| Formula | Space group | System | Functional | Remark | Result |
|---|---|---|---|---|---|
| Ca3Al2Si2 | Immm | electrons | HSE06 + SOC | - | Seebeck coefficient at 900 K and a carrier concentration of 1e+18 cm⁻³ -2 uV/K; Seebeck coefficient at 900 K and a carrier concentration of 1e+19 cm⁻³ -2 uV/K; Seebeck coefficient at 900 K and a carrier concentration of 1e+20 cm⁻³ -2 uV/K; Seebeck coefficient at 900 K and a carrier concentration of 1e+21 cm⁻³ 0 uV/K |
| O4PRbSr | Pnma, No. 62 | holes | r2SCAN + SOC | - | Seebeck coefficient at 900 K and a carrier concentration of 1e+18 cm⁻³ 841 uV/K; Seebeck coefficient at 900 K and a carrier concentration of 1e+19 cm⁻³ 643 uV/K; Seebeck coefficient at 900 K and a carrier concentration of 1e+20 cm⁻³ 445 uV/K; Seebeck coefficient at 900 K and a carrier concentration of 1e+21 cm⁻³ 249 uV/K |
| yttrium aluminum nitride YAl2N3 | Cmc2_1, No. 36 | holes | r2SCAN + SOC | - | Seebeck coefficient at 900 K and a carrier concentration of 1e+18 cm⁻³ 762 uV/K; Seebeck coefficient at 900 K and a carrier concentration of 1e+19 cm⁻³ 564 uV/K; Seebeck coefficient at 900 K and a carrier concentration of 1e+20 cm⁻³ 369 uV/K; Seebeck coefficient at 900 K and a carrier concentration of 1e+21 cm⁻³ 195 uV/K |
| B2S4Sr | R-3, No. 148 | holes | HSE06 + SOC | - | Seebeck coefficient at 900 K and a carrier concentration of 1e+18 cm⁻³ 804 uV/K; Seebeck coefficient at 900 K and a carrier concentration of 1e+19 cm⁻³ 606 uV/K; Seebeck coefficient at 900 K and a carrier concentration of 1e+20 cm⁻³ 407 uV/K; Seebeck coefficient at 900 K and a carrier concentration of 1e+21 cm⁻³ 211 uV/K |
| rhodium indium lead sulfide Rh3InPbS2 | R-3m, No. 166 | electrons | r2SCAN + SOC | The undoped crystal's own electrons and holes change the coefficient by 10 μV/K or more up to 10²¹ per cm³ at 300 K, up to 10²¹ at 600 K and up to 10²¹ at 900 K, and the second set's often at heavier doping and lower temperature too. Those values hang on the overlap, and on giving electrons and holes the same relaxation time. r2SCAN can close a real gap. HSE06 gives these bands no gap | Seebeck coefficient at 900 K and a carrier concentration of 1e+18 cm⁻³ -4 uV/K; Seebeck coefficient at 900 K and a carrier concentration of 1e+19 cm⁻³ -4 uV/K; Seebeck coefficient at 900 K and a carrier concentration of 1e+20 cm⁻³ -6 uV/K; Seebeck coefficient at 900 K and a carrier concentration of 1e+21 cm⁻³ -23 uV/K |
| H2O8S2Zn | P2_1/c, No. 14 | electrons | r2SCAN + SOC | - | Seebeck coefficient at 900 K and a carrier concentration of 1e+18 cm⁻³ -561 uV/K; Seebeck coefficient at 900 K and a carrier concentration of 1e+19 cm⁻³ -364 uV/K; Seebeck coefficient at 900 K and a carrier concentration of 1e+20 cm⁻³ -178 uV/K |
| Ca4N2S | Cmcm, No. 63 | holes | r2SCAN + SOC | - | Seebeck coefficient at 900 K and a carrier concentration of 1e+18 cm⁻³ 740 uV/K; Seebeck coefficient at 900 K and a carrier concentration of 1e+19 cm⁻³ 547 uV/K; Seebeck coefficient at 900 K and a carrier concentration of 1e+20 cm⁻³ 350 uV/K; Seebeck coefficient at 900 K and a carrier concentration of 1e+21 cm⁻³ 165 uV/K |
| dysprosium platinum boride DyPt3B | P4mm, No. 99 | holes | DFT-HSE06 | - | Seebeck coefficient at 900 K and a carrier concentration of 1e+18 cm⁻³ 3 uV/K; Seebeck coefficient at 900 K and a carrier concentration of 1e+19 cm⁻³ 3 uV/K; Seebeck coefficient at 900 K and a carrier concentration of 1e+20 cm⁻³ 3 uV/K; Seebeck coefficient at 900 K and a carrier concentration of 1e+21 cm⁻³ 6 uV/K |
| Sb2Se2S | R-3m | holes | r2SCAN + SOC | The undoped crystal's own electrons and holes change the coefficient by 10 μV/K or more up to 10¹⁸ per cm³ at 300 K, up to 10¹⁹ at 600 K and up to 10¹⁹ at 900 K, and the second set's often at heavier doping and lower temperature too. Those values hang on the gap, and on giving electrons and holes the same relaxation time. r2SCAN usually makes a gap too narrow. HSE06 gives these bands a gap of 0.18 eV | Seebeck coefficient at 900 K and a carrier concentration of 1e+18 cm⁻³ 35 uV/K; Seebeck coefficient at 900 K and a carrier concentration of 1e+19 cm⁻³ 141 uV/K; Seebeck coefficient at 900 K and a carrier concentration of 1e+20 cm⁻³ 244 uV/K; Seebeck coefficient at 900 K and a carrier concentration of 1e+21 cm⁻³ 116 uV/K |
| lead palladium oxide PbPdO2 | Imma, No. 74 | holes | r2SCAN + SOC | The undoped crystal's own electrons and holes change the coefficient by 10 μV/K or more up to 10¹⁹ per cm³ at 300 K, up to 10²⁰ at 600 K and up to 10²⁰ at 900 K, and the second set's often at heavier doping and lower temperature too. Those values hang on the overlap, and on giving electrons and holes the same relaxation time. r2SCAN can close a real gap. HSE06 gives these bands a gap of 0.94 eV | Seebeck coefficient at 900 K and a carrier concentration of 1e+18 cm⁻³ 11 uV/K; Seebeck coefficient at 900 K and a carrier concentration of 1e+19 cm⁻³ 21 uV/K; Seebeck coefficient at 900 K and a carrier concentration of 1e+20 cm⁻³ 86 uV/K |
| BCsF4 | Pnma, No. 62 | electrons | HSE06 + SOC | - | Seebeck coefficient at 900 K and a carrier concentration of 1e+18 cm⁻³ -559 uV/K; Seebeck coefficient at 900 K and a carrier concentration of 1e+19 cm⁻³ -362 uV/K; Seebeck coefficient at 900 K and a carrier concentration of 1e+20 cm⁻³ -176 uV/K |
| BaO9TeW2 | P2_1, No. 4 | holes | r2SCAN + SOC | The holes are so heavy that they may hop rather than move in bands, which the calculation assumes | Seebeck coefficient at 900 K and a carrier concentration of 1e+18 cm⁻³ 792 uV/K; Seebeck coefficient at 900 K and a carrier concentration of 1e+19 cm⁻³ 594 uV/K; Seebeck coefficient at 900 K and a carrier concentration of 1e+20 cm⁻³ 395 uV/K; Seebeck coefficient at 900 K and a carrier concentration of 1e+21 cm⁻³ 197 uV/K |
| zinc gold oxide ZnAu2O4 | I4_1/a, No. 88 | holes | HSE06 + SOC | - | Seebeck coefficient at 900 K and a carrier concentration of 1e+18 cm⁻³ 788 uV/K; Seebeck coefficient at 900 K and a carrier concentration of 1e+19 cm⁻³ 589 uV/K; Seebeck coefficient at 900 K and a carrier concentration of 1e+20 cm⁻³ 391 uV/K; Seebeck coefficient at 900 K and a carrier concentration of 1e+21 cm⁻³ 189 uV/K |
| orthorhombic O3PbSr | - | holes | r2SCAN + SOC | The undoped crystal's own electrons and holes change the coefficient by 10 μV/K or more up to 10¹⁹ per cm³ at 900 K, and the second set's often at heavier doping and lower temperature too. Those values hang on the gap, and on giving electrons and holes the same relaxation time. r2SCAN usually makes a gap too narrow. HSE06 gives these bands a gap of 1.36 eV | Seebeck coefficient at 900 K and a carrier concentration of 1e+18 cm⁻³ 200 uV/K; Seebeck coefficient at 900 K and a carrier concentration of 1e+19 cm⁻³ 590 uV/K; Seebeck coefficient at 900 K and a carrier concentration of 1e+20 cm⁻³ 406 uV/K; Seebeck coefficient at 900 K and a carrier concentration of 1e+21 cm⁻³ 210 uV/K |
| palmierite (K2O8PbS2) | - | electrons | HSE06 + SOC | - | Seebeck coefficient at 900 K and a carrier concentration of 1e+18 cm⁻³ -793 uV/K; Seebeck coefficient at 900 K and a carrier concentration of 1e+19 cm⁻³ -594 uV/K; Seebeck coefficient at 900 K and a carrier concentration of 1e+20 cm⁻³ -396 uV/K; Seebeck coefficient at 900 K and a carrier concentration of 1e+21 cm⁻³ -193 uV/K |
| YVO4 | I41/amd | electrons | HSE06 + SOC | - | Seebeck coefficient at 900 K and a carrier concentration of 1e+18 cm⁻³ -655 uV/K; Seebeck coefficient at 900 K and a carrier concentration of 1e+19 cm⁻³ -457 uV/K; Seebeck coefficient at 900 K and a carrier concentration of 1e+20 cm⁻³ -263 uV/K; Seebeck coefficient at 900 K and a carrier concentration of 1e+21 cm⁻³ -99 uV/K |